{"compound": "intermetallic Nb10Pb7", "space_group": "P-31m, trigonal", "system": "-1.6% (0001) biaxial strain", "method": "r2SCAN+SOC", "electronic density of states near the Fermi level (within about 0.4 eV) [states/eV per atom]": 0.614, "energy difference ΔE with respect to the unstrained lattice [meV/atom]": 6.069, "average in-plane stress (tensile positive) [GPa]": -2.812}
{"compound": "intermetallic UPt2In", "space_group": "I4/mmm, tetragonal", "system": "biaxially strained by +3% in the (001) plane, cell otherwise fixed", "method": "OFR2", "remark": "doubtful: the run may have ended in a false, metastable or unconverged electronic or spin state", "electronic density of states near the Fermi level (within about 0.4 eV) [states/eV per atom]": 1.222, "maximum spin magnetic moment on a single atom [Bohr magnetons]": 1.957}
{"compound": "Ce2NOCl", "space_group": "P21/m, monoclinic", "method": "PBEsol", "electronic density of states near the Fermi level (within about 0.4 eV) [states/eV per atom]": 2.411, "electron spin polarization in an energy window around EF [%]": 72.52, "maximum spin magnetic moment on a single atom [Bohr magnetons]": 0.806, "energy per atom referenced to the P3m1-ordered phase with 100% unlike pairs [meV/atom]": 1.719}
{"compound": "intermetallic CaMg5AlGa", "space_group": "C2/c, monoclinic", "method": "r2SCAN", "electronic density of states near the Fermi level (within about 0.4 eV) [states/eV per atom]": 0.356}
{"compound": "intermetallic La4Pd3Rh", "space_group": "Cm, monoclinic", "system": "Cc ordering", "method": "PBEsol", "electronic density of states near the Fermi level (within about 0.4 eV) [states/eV per atom]": 0.695, "energy relative to the ordered Cm structure [meV/atom]": -2.927}
{"compound": "intermetallic Pd6AuCu2Sn3", "space_group": "Pmmm, orthorhombic", "method": "optB88-vdW", "electronic density of states near the Fermi level (within about 0.4 eV) [states/eV per atom]": 0.447}
{"compound": "Cr2NiZn", "space_group": "P4/mmm", "method": "r2SCAN", "electronic density of states near the Fermi level (within about 0.4 eV) [states/eV per atom]": 0.762, "arithmetic mean of the Voigt and Reuss shear moduli [GPa]": 53.54, "VRH-averaged elastic modulus E [GPa]": 140.1, "highest Gamma-point phonon wavenumber of the calculated cell [cm⁻¹]": 275.2, "maximum spin magnetic moment on a single atom [Bohr magnetons]": 2.916, "μ_orb of the most magnetic element [Bohr magnetons]": -0.007}
{"compound": "InAlBAs3", "space_group": "P3m1", "system": "P3m1 order with 50% unlike pairs", "method": "LDA", "electronic density of states near the Fermi level (within about 0.4 eV) [states/eV per atom]": 0.062}
{"compound": "Cu2Cr3SbS8", "space_group": "R-3m, rhombohedral", "method": "PBEsol+SOC", "electronic density of states near the Fermi level (within about 0.4 eV) [states/eV per atom]": 0.377, "maximum spin magnetic moment on a single atom [Bohr magnetons]": 2.810, "magnitude of the largest atomic orbital magnetic moment [Bohr magnetons]": 0.023}
{"compound": "intermetallic Sr3Au2Sn3Pb", "space_group": "P1, triclinic", "system": "Cm ordered phase, 33% dissimilar pairs", "method": "PBEsol", "electronic density of states near the Fermi level (within about 0.4 eV) [states/eV per atom]": 0.421}
{"compound": "Ti6Co4Si3Ge3", "space_group": "Amm2, orthorhombic", "system": "keeping the Hf6Co4Si3Ge3 lattice", "method": "r2SCAN", "electronic density of states near the Fermi level (within about 0.4 eV) [states/eV per atom]": 0.844}
{"compound": "Ba2Cu2BiAs (barium copper bismuth arsenide)", "space_group": "P-6m2, hexagonal", "method": "MGGAC", "electronic density of states near the Fermi level (within about 0.4 eV) [states/eV per atom]": 0.176}
{"compound": "intermetallic Mg3PtPd8", "space_group": "R-3m, rhombohedral", "method": "PBEsol", "electronic density of states near the Fermi level (within about 0.4 eV) [states/eV per atom]": 0.636, "arithmetic mean of the Voigt and Reuss shear moduli [GPa]": 39.21, "VRH-averaged elastic modulus E [GPa]": 108.0, "elastic stiffness c11 [GPa]": 222.2, "elastic stiffness c12 [GPa]": 117.2, "elastic stiffness c13 [GPa]": 95.94}
{"compound": "CaCrCoC2 (calcium chromium cobalt carbide)", "space_group": "I-4m2, tetragonal", "system": "↑↑ spin arrangement", "method": "TM", "electronic density of states near the Fermi level (within about 0.4 eV) [states/eV per atom]": 0.590, "electron spin polarization in an energy window around EF [%]": -18.17}
{"compound": "Zr2Nb3CrN6", "space_group": "P3m1", "system": "spins alternating (10-10) planes", "method": "HSE03", "electronic density of states near the Fermi level (within about 0.4 eV) [states/eV per atom]": 0.319, "maximum spin magnetic moment on a single atom [Bohr magnetons]": 2.403}
{"compound": "CaCdCu4O6", "space_group": "Pmm2", "system": "+1% biaxial strain in the (001) plane, other dimensions held", "method": "vdW-DF-cx", "electronic density of states near the Fermi level (within about 0.4 eV) [states/eV per atom]": 0.298}
{"compound": "Sc5Ge3", "space_group": "P63/mcm", "system": "-3% biaxial strain in the (0001) plane", "method": "LDA", "remark": "doubtful: the average over energy may be far from the value at the Fermi level itself, and can even change the other way", "electronic density of states near the Fermi level (within about 0.4 eV) [states/eV per atom]": 0.642}
{"compound": "C14 ZrMn2", "space_group": "P63/mmc, hexagonal", "system": "spin-restricted", "method": "PBEsol", "electronic density of states near the Fermi level (within about 0.4 eV) [states/eV per atom]": 1.386, "E − EFM (FM-initialized reference) [meV per Mn atom]": 2.86}
{"compound": "NbSn4S6Se4", "space_group": "P3m1, trigonal", "system": "sheared by +3.6% between the [11-20] and [1-100] axes", "method": "rMS-RPBEl", "electronic density of states near the Fermi level (within about 0.4 eV) [states/eV per atom]": 0.172}
{"compound": "intermetallic Ti4CoNiAl5", "space_group": "Pm, monoclinic", "method": "LDA", "electronic density of states near the Fermi level (within about 0.4 eV) [states/eV per atom]": 0.630}
{"compound": "intermetallic Ir5Co7", "space_group": "P3m1, trigonal", "method": "PBEsol", "remark": "not the ground state", "electronic density of states near the Fermi level (within about 0.4 eV) [states/eV per atom]": 1.216, "electron spin polarization in an energy window around EF [%]": -3.76, "maximum spin magnetic moment on a single atom [Bohr magnetons]": 1.716}
{"compound": "Zr2Ti2Ru3N7 (zirconium titanium ruthenium nitride)", "space_group": "R3m, rhombohedral", "system": "biaxially strained by -1.5% in the (0001) plane, cell otherwise fixed", "method": "r2SCAN+SOC", "electronic density of states near the Fermi level (within about 0.4 eV) [states/eV per atom]": 0.315}
{"compound": "intermetallic Pt3CoCu6Al2", "space_group": "Cm, monoclinic", "method": "HSE03", "electronic density of states near the Fermi level (within about 0.4 eV) [states/eV per atom]": 0.249, "electron spin polarization in an energy window around EF [%]": -1.66, "maximum spin magnetic moment on a single atom [Bohr magnetons]": 2.091}
{"compound": "Mg3CuTi4N8 (magnesium copper titanium nitride)", "space_group": "P1, triclinic", "method": "vdW-DF2", "electronic density of states near the Fermi level (within about 0.4 eV) [states/eV per atom]": 0.091}